Computed values

Crystal, Symmetry, System, Theory, Remark, Result, experimental value
tetragonal Pb2MgMoO6, "I4/m, #87", -, r2SCAN+rVV10, doubtful, hole mass (harmonic mean over directions) 0.667 m_e, -
hexagonal HfWN2, "P-6m2, #187", "O_N, 12.5% O doping", PBE, -, lattice constant a 2.953 Å; lattice constant c 5.900 Å; mean distance from the doped site to its 6 nearest neighbours 2.281 Å; change in volume per atom 0.427 %, -
triclinic In2AlGa2As5, "P1, #1", -, TPSS, doubtful: it includes the strain energy of another functional's geometry, formation energy -0.30 eV per atom, -
wurtzite InN, P63mc, "(11-20) surface, 5.3 Å film", PBE, doubtful: it includes the strain energy of another functional's geometry, surface energy 1.35 J/m², -
α-PbO, -, -, GLLB-SC, -, theoretical band gap 2.68 eV, "band gap 1.92 eV (α-PbO litharge, tetragonal)"
Ti2AlN, P63/mmc, "Pb substituting for Al, 1 in 8", MACE-MPA-0 (machine-learned potential), -, substitution energy 0.94 eV, -
TiMoN2, P-6m2, "(11-20) surface, 7.2 Å film", PET-OMAD-S (machine-learned potential), -, surface energy 2.80 J/m², -
monoclinic Al3GaP4, "Cm, #8", "(010)-oriented surface, 3.9-Å-thick slab", PBEsol, -, theoretical band gap 2.09 eV, -
TiO2, Pnma, "(001) surface, 4.5 Å film", r2SCAN, -, surface energy 0.85 J/m², "TiO2 (rutile, P42/mnm): mean surface energy 2.2 J/m² (surface enthalpy)"
orthorhombic TiNiSi, -, "(001)-oriented surface, 3.5-Å-thick slab", PET-OMat-S (machine-learned potential), -, surface energy 2.18 J/m², -
Pb3GeSn2, P3m1, -, WC, doubtful: it includes the strain energy of another functional's geometry, formation energy 0.23 eV per atom, -
monoclinic Bi2Sb2SSe5, "Pm, #6", -, PBE+D3(BJ), -, formation energy -0.34 eV per atom, -
L12 Fe3Ni, -, -, PBE, -, volume 11.6 Å³ per atom, -
In6P5As, R3, -, PBE+D3(BJ), doubtful: it includes the strain energy of another functional's geometry, formation energy -0.17 eV per atom, -
α-Ta2C, "P-3m1, #164", "(10-10)-oriented surface, 13.4-Å-thick slab", LDA, -, work function 3.35 eV, -
hexagonal TiN, "P6_3/mmc, #194", "neutral V_N, supercell of 36 atoms", PBE, -, density of states within about 0.4 eV of the Fermi level 0.384 states/eV per atom, -
rhombohedral Sb2Te3, "R-3m, #166", "ultrathin sheet, number of layers: 2", PBE+D3, -, theoretical band gap 0.38 eV, bulk Sb2Te3 (R-3m): band gap 0.3 eV (300 K)
CoNiSi, Pnma, "(100) surface, 7.4 Å film", PET-OMat-S (machine-learned potential), -, surface energy 2.14 J/m², -
PbHgSe2, R3m, "sheet, 2 layers", HSE06@PBE, doubtful, ionization potential 6.33 eV, -
VSiC2, R3m, -, PET-OMAD-S (machine-learned potential), -, volume 10.8 Å³ per atom, -
monoclinic ZnSnSi2O7, "C2, #5", "Sb_Si, 1 out of 6", PBE+D3, -, largest spin moment on one atom 0.496 μB, -
1T-PtSe2, -, "ultrathin sheet, number of layers: 3", LDA, doubtful, density of states within about 0.2 eV of the Fermi level 0.191 states/eV per atom, -
rhombohedral Mg2SnGeO6, "R3, #146", "Bi_Ge, 1 out of 4", PBE, doubtful: it includes the strain energy of another functional's geometry, substitution energy 3.15 eV, -
TaMoCN, P3m1, "(11-20) surface, 4.4 Å film", PBE, -, mean distance to the nearest neighbour 2.102 Å; distance between the film's outermost nuclei 2.832 Å; shortest distance between two atoms 2.080 Å, -
trigonal SiGe, "P3m1, #156", -, HSE06, -, theoretical widest gap near the Fermi level 1.225 eV; theoretical gap between filled and empty levels 1.225 eV, "Si0.5Ge0.5 (alloy, amorphous): optical gap 1.43 eV (film, hydrogenated a-Si,Ge:H, about 50 at.% Ge, magnetron sputtered, Tauc plot)"
CuPt-ordered InGaAs2, "R3m, #160", "(11-20)-oriented surface, 10.6-Å-thick slab", PBE, -, surface energy 0.45 J/m², -
WCr2Si6, C222, -, PBE, -, theoretical band gap 0.18 eV, -
Ni2CuZn, Fm-3m, "(110) surface, 6.1 Å film", PBE, -, surface energy 1.68 J/m², -
tetragonal GaAl7As8, "P-4m2, #115", "Si_Al (site 3 of 3), 1 out of 14", r2SCAN0, doubtful, net spin moment of the cell 0.000 μB; largest spin moment on one atom 0.000 μB, -
Heusler NbRu2Al, -, "neutral Ru_Al, supercell of 32 atoms", PBEsol, -, density of states within about 0.4 eV of the Fermi level 0.351 states/eV per atom, -
CoO, -, "(001) thin film, film thickness ~12 Å", LDA, not the ground state, work function 4.88 eV, -
trigonal Nb2Se3Te, "P3m1, #156", +1% biaxial strain in the (0001) plane, LDA, doubtful, density of states within about 0.4 eV of the Fermi level 0.737 states/eV per atom, -